Calculated properties

formula & space group & case & functional & remark & log10 of the equilibrium concentration of dissolved B in atoms per host atom at 100 °C & log10 of the equilibrium concentration of dissolved B in atoms per host atom at 400 °C & log10 of the equilibrium concentration of dissolved B in atoms per host atom at 800 °C \\
\hline
IrO2 & P42/mnm & interstitial B, under 1 bar each of B2H6 and H2, if no compound forms & PBEsol on rescaled r2SCAN geometries & not checked against measurements; beyond the dilute limit, so only a formal value & 5.9 & 5.3 & 5.2 \\